Simulation summary

Na2Ce3Br8 (space group P1) by r²SCAN+U → effective density of states in the valence band at room temperature 3e+20 cm⁻³, valence-band separation Ev1 − Ev2 within the VBM spin channel 0.10 eV
V₃O₅F (space group Pmn2₁, no. 31) by r²SCAN+U → effective density of states in the valence band at room temperature 4.6e+20 cm⁻³, valence-band separation Ev1 − Ev2 within the VBM spin channel 0.00 eV, depth of the opposite-spin valence-band top below the VBM 1.66 eV
LiInUCl6 (space group P-31c) by r²SCAN+U → effective density of states in the valence band at room temperature 1.8e+19 cm⁻³, valence-band separation Ev1 − Ev2 within the VBM spin channel 0.06 eV, depth of the opposite-spin valence-band top below the VBM 0.33 eV
KEuP₄O₁₂ (space group P2₁/c, no. 14) by r2SCAN meta-GGA → effective density of states in the valence band at room temperature 1e+21 cm⁻³, valence-band separation Ev1 − Ev2 within the VBM spin channel 0.00 eV, depth of the opposite-spin valence-band top below the VBM 0.19 eV